Calculations on F4 K1 Mg1 Tl1 (I4mm, No. 107) with mBEEF yield a hole mass (harmonic mean over directions) of 1.202 m_e.
With r²SCAN+D3(BJ)-ATM, we obtain for C3 Ga4 (R-3m, No. 166) a hole mass (harmonic mean over directions) of 0.370 m_e.
Calculations on Al4 Ga1 In1 N6 (Cm, No. 8) with r2SCAN meta-GGA (remark: doubtful) yield a hole mass (harmonic mean over directions) of 0.968 m_e.
With r²SCAN+rVV10, we obtain for As1 Na1 Sn1 (P63mc, No. 186) a hole mass (harmonic mean over directions) of 0.334 m_e.
With rev-vdW-DF2, we obtain for ZnIn4P4S (R3m) (remark: doubtful: the gap is so narrow that the bands may be inverted) a hole mass (harmonic mean over directions) of 0.106 m_e.
With r2SCAN meta-GGA, we obtain for B3N2P (I-4m2) (remark: doubtful) a hole mass (harmonic mean over directions) of 0.283 m_e.
With HISS, we obtain for Al1 Ga1 In2 Sb4 (Amm2, No. 38) a hole mass (harmonic mean over directions) of 0.122 m_e and an energy of mixing from In3AlSb4 and Ga3AlSb4 in the Amm2 structure of 7.005 meV/atom.
With r²SCAN+D3(BJ), we obtain for antimony phosphate (Cmcm, No. 63) (remark: doubtful) a hole mass (harmonic mean over directions) of 0.656 m_e.
Calculations on In1 P1 S3 (Immm, No. 71) with r²SCAN+SOC (remark: doubtful) yield a hole mass (harmonic mean over directions) of 0.882 m_e.
With WC, we obtain for Au2 Br2 Cs1 F4 Rb1 (Cm, No. 8) (remark: doubtful: it relaxed to a cell whose proportions differ from the given one's by over 8%) a hole mass (harmonic mean over directions) of 3.062 m_e.
Calculations on Al1 In2 P1 Sb2 (I-4m2, No. 119) with PBEsol+D3 yield a hole mass (harmonic mean over directions) of 0.083 m_e.
With HSE06 hybrid DFT, we obtain for BaAsO3 (Fm-3m) (remark: doubtful) a hole mass (harmonic mean over directions) of 0.637 m_e.
Calculations on Al2 Ga1 In1 Sb4 (I-4, No. 82) with DFT-LDA yield a hole mass (harmonic mean over directions) of 0.083 m_e.
With HISS, we obtain for As1 Ba3 H3 Mg3 N2 (R3, No. 146) (remark: doubtful) a hole mass (harmonic mean over directions) of 2.326 m_e.
With DFT (PBEsol), we obtain for Ge2 Pt3 Sn1 Ti3 (I-4m2, No. 119) a hole mass (harmonic mean over directions) of 0.672 m_e, a shear modulus (Hill average) of 63.03 GPa, a Young's modulus (Hill average) of 167.3 GPa, an elastic constant C11 of 256.0 GPa and an elastic constant C12 of 95.93 GPa.
With mBEEF, we obtain for Pb3S2BrCl (Cm) a hole mass (harmonic mean over directions) of 0.429 m_e and an energy of mixing from Pb3S2Br2 and Pb3S2Cl2 in the C2/m structure of 1.150 meV/atom.
With TPSS, we obtain for Ga1 In2 N5 Y2 (R-3m, No. 166) a hole mass (harmonic mean over directions) of 0.662 m_e.
Calculations on As1 B4 N1 P2 (Pmm2, No. 25) with vdW-DF2 yield a hole mass (harmonic mean over directions) of 0.336 m_e.
Calculations on Ge1 Mg4 S2 Te3 (Cm, No. 8) with EV93 yield a hole mass (harmonic mean over directions) of 0.153 m_e.
Calculations on Y3Si2N3O4 (I-4m2) with r2SCAN meta-GGA yield a hole mass (harmonic mean over directions) of 1.000 m_e.
Calculations on Hg1 Mg2 Te5 Zn2 (R3m, No. 160) with r2SCAN meta-GGA yield a hole mass (harmonic mean over directions) of 0.264 m_e.
Calculations on Ag1 Cu1 Hf1 Se3 (Cmcm, No. 63) with r²SCAN-L yield a hole mass (harmonic mean over directions) of 0.414 m_e.
Calculations on Al1 Ga2 In3 P6 (C222, No. 21) with mBEEF yield a hole mass (harmonic mean over directions) of 0.245 m_e.
Calculations on Ge1 S5 Sr4 (I4, No. 79) with r²SCAN+rVV10 yield a hole mass (harmonic mean over directions) of 1.611 m_e.